{"compound": "Cs3PuSb2Te6", "space_group": "C2/m", "method": "r2SCAN+rVV10", "nearest-neighbour bond length d(Sb–Te) [Å]": 3.10, "nearest-neighbour bond length d(Pu–Te) [Å]": 3.15, "nearest-neighbour bond length d(Cs–Te) [Å]": 3.77}
{"compound": "CrTaO4 (chromium(III) tantalate)", "space_group": "Cmmm", "method": "r2SCAN+U", "nearest-neighbour bond length d(Ta–O) [Å]": 1.96, "nearest-neighbour bond length d(Cr–O) [Å]": 1.99}
{"compound": "Pt3Al2", "space_group": "I4/mmm", "method": "r2SCAN meta-GGA", "nearest-neighbour bond length d(Pt–Al) [Å]": 2.53}
{"compound": "Hf2NiSi", "space_group": "P21/m", "method": "r2SCAN meta-GGA", "nearest-neighbour bond length d(Ni–Si) [Å]": 2.34, "nearest-neighbour bond length d(Hf–Ni) [Å]": 2.64}
{"compound": "Y3Pd3Ag2", "space_group": "P63/mcm", "method": "r2SCAN meta-GGA", "smallest silver–silver separation d_min [Å]": 2.81, "nearest-neighbour bond length d(Y–Pd) [Å]": 2.83}
{"compound": "K3ErSc2S6", "space_group": "C2/m", "method": "r2SCAN meta-GGA", "nearest-neighbour bond length d(Sc–S) [Å]": 2.63, "nearest-neighbour bond length d(Er–S) [Å]": 2.71, "nearest-neighbour bond length d(K–S) [Å]": 3.11}
{"compound": "AgP2Se6", "space_group": "C2/c", "method": "r2SCAN+rVV10", "nearest-neighbour bond length d(P–Se) [Å]": 2.16, "nearest-neighbour bond length d(Ag–Se) [Å]": 2.58}
{"compound": "C16H12N2O5Zn", "space_group": "P21", "method": "r2SCAN+rVV10", "nearest-neighbour bond length d(H–O) [Å]": 0.99, "nearest-neighbour bond length d(H–C) [Å]": 1.08, "nearest-neighbour bond length d(C–O) [Å]": 1.26, "nearest-neighbour bond length d(N–C) [Å]": 1.32, "smallest carbon–carbon separation d_min [Å]": 1.33, "nearest-neighbour bond length d(Zn–O) [Å]": 2.05}
{"compound": "Ca7Ge3N2", "space_group": "Cmmm", "method": "r2SCAN meta-GGA", "nearest-neighbour bond length d(Ca–N) [Å]": 2.26, "smallest germanium–germanium separation d_min [Å]": 2.91, "nearest-neighbour bond length d(Ca–Ge) [Å]": 3.13}
{"compound": "LaMnAs2", "space_group": "P4/nmm", "method": "r2SCAN meta-GGA", "nearest-neighbour bond length d(Mn–As) [Å]": 2.58, "smallest arsenic–arsenic separation d_min [Å]": 2.87, "nearest-neighbour bond length d(La–As) [Å]": 3.12}
{"compound": "Zr3InN", "space_group": "Cmcm", "method": "r2SCAN meta-GGA", "nearest-neighbour bond length d(Zr–N) [Å]": 2.25, "nearest-neighbour bond length d(Zr–In) [Å]": 3.02}
{"compound": "Sc3Ni7Ga2", "space_group": "R-3m", "method": "r2SCAN meta-GGA", "smallest nickel–nickel separation d_min [Å]": 2.38, "nearest-neighbour bond length d(Ni–Ga) [Å]": 2.41, "nearest-neighbour bond length d(Sc–Ni) [Å]": 2.79, "nearest-neighbour bond length d(Sc–Ga) [Å]": 2.86}
{"compound": "CrMnAl24", "space_group": "C2/m", "method": "r2SCAN meta-GGA", "nearest-neighbour bond length d(Cr–Al) [Å]": 2.65, "nearest-neighbour bond length d(Mn–Al) [Å]": 2.66}
{"compound": "Mn2F5", "space_group": "C2/c", "method": "r2SCAN+U", "nearest-neighbour bond length d(Mn–F) [Å]": 1.94}
{"compound": "CsIn2NpCl6", "space_group": "R3", "method": "r2SCAN+rVV10", "nearest-neighbour bond length d(Np–Cl) [Å]": 2.72, "nearest-neighbour bond length d(In–Cl) [Å]": 2.91, "nearest-neighbour bond length d(Cs–Cl) [Å]": 3.33}
{"compound": "Ir3In7", "space_group": "Im-3m", "method": "r2SCAN meta-GGA", "nearest-neighbour bond length d(Ir–In) [Å]": 2.77}